Simulation summary

| compound | space group | theory | remark | formation energy [eV/atom] |
|---|---|---|---|---|
| tetragonal tin germanide (SnGe2) | I41/amd, #141 | HSE06 hybrid DFT | doubtful: it includes the strain energy of another functional's geometry | 0.06 |
| Ca2Mn2Rh2As3P | C2 | r2SCAN meta-GGA | - | -0.70 |
| tetragonal barium calcium scandium antimonide (Ba2CaScSb2) | P-4m2, #115 | r2SCAN meta-GGA | - | -0.92 |
| Ge3Pb2C3 | Fmm2 | MS2 | - | 1.00 |
| tetragonal yttrium osmium germanide (YOsGe3) | I4mm, #107 | r2SCAN meta-GGA | - | -0.44 |
| orthorhombic intermetallic La2PdIrGa4 | Amm2, #38 | r2SCAN meta-GGA | - | -0.79 |
| tetragonal Ca5OSe4 | I-4m2, #119 | DFT (PBEsol) | - | -1.95 |
| rhombohedral intermetallic LaIr | R-3m, #166 | optB88-vdW | - | -0.53 |
| rhombohedral In3NO3 | R-3m, #166 | r²SCAN+rVV10 | - | -1.37 |
| hexagonal intermetallic W3Ru5 | P-6m2, #187 | r2SCAN meta-GGA | - | 0.10 |
| tetragonal intermetallic MgRhCu2 | P4/mmm, #123 | PET-OMat-S (machine-learned potential) | - | -0.20 |
| CoPt3Si8 | Pm-3m | DFT (PBEsol) | - | -0.54 |